DFT results

At the HSE06 hybrid DFT level, the (110) surface of rock-salt SnSe (Fm-3m) (6.4 Å film) shows a theoretical band gap of 0.00 eV. As measured, bulk SnSe (B29, Pnma) has a band gap of 0.88 eV.
According to GGA-PBEsol, Ti2CN (R-3m) has a N(E) within ~0.4 eV of E_F of 0.322 states/eV per atom.
At the LAK level, Sn₂PbBaO₆ (Fm3̄m, no. 225) shows a B_0 of 167 GPa.
According to WC, Zn substituting for Sn in LiCdSn (P63/mmc) (25% Zn) has a N(E) within ~0.4 eV of E_F of 0.220 states/eV per atom.
According to GGA-PBEsol, a neutral Cu vacancy in Sr2CuAsO6 (Fm-3m) (40-atom cell) (remark: doubtful) has a N(E) within ~0.4 eV of E_F of 0.646 states/eV per atom.
According to GGA-PBE, a CoRh(112̄0) slab (P6̄m2, no. 187) (film thickness 6.6 Å) has an average nearest-neighbour interatomic distance of 2.478 Å, a z_max − z_min of the slab's atomic positions of 5.288 Å and a shortest nearest-neighbor distance of 2.394 Å.
At the GGA-PBEsol level, Mg replacing Ga (Mg_Ga) in AlGa₂P₃ (I4̄m2, no. 119) (dopant: Mg, 25%) shows a cell parameter a of 3.857 Å, a unit-cell edge length c of 16.81 Å, a mean dopant-site bond length (CN = 4) of 2.495 Å and a relative change in mean atomic volume of 3.061 %.
At the PET-OMAD-S (machine-learned potential) level, PbSn₂Si₃Ge₆ (Cm, no. 8) shows a B_0 of 58 GPa.
According to optB88-vdW, a neutral W vacancy in 2H-WS2 (P63/mmc) (24-atom cell, S-rich) (remark: doubtful: it includes the strain energy of another functional's geometry) has a formation energy E_f of 3.00 eV.
According to rVV10, a neutral S antisite on the Mo site (S_Mo) (next to 6 Se) in Mo₃W₂S₃Se₇ (Cm, no. 8) (30-atom supercell, referenced to the pure elements) (remark: doubtful: it relaxed to a cell whose proportions differ from the given one's by over 8%) has a formation energy E_f of 4.41 eV.
According to r2SCAN meta-GGA, Al₃NiRu (I4mm, no. 107) has a N(E) within ~0.4 eV of E_F of 0.273 states/eV per atom.
According to PBE+D3(BJ), a nanosheet of SnZrTe₄ (P2/m, no. 10) (1 layer thick) (remark: doubtful: the k-mesh, or the interpolation on it, may be too coarse) has a N(E) within ~0.2 eV of E_F of 0.321 states/eV per atom.
According to DFT-LDA, a MoPt2-type Ni₂V(110) slab (film thickness 10.2 Å) has a N(E) within ~0.2 eV of E_F of 0.875 states/eV per atom.
At the GGA-PBE level, Nb substituting for Zr (site 1 of 2) in HfZr2N3 (P-3m1) (8.33% Nb) shows a cell parameter a of 3.168 Å, a unit-cell edge length c of 16.43 Å, a mean dopant-site bond length (CN = 6) of 2.259 Å and a relative change in mean atomic volume of -0.720 %.
According to PW91, a M'-yttrium orthotantalate(010) slab (P2/c, no. 13) (film thickness 5.4 Å) has an ionization potential of 7.47 eV.
At the GGA-PBE level, a NiAgCaP₂(100) slab (I4̄m2, no. 119) (film thickness 4.0 Å) shows an E_vac − E_F of 2.99 eV.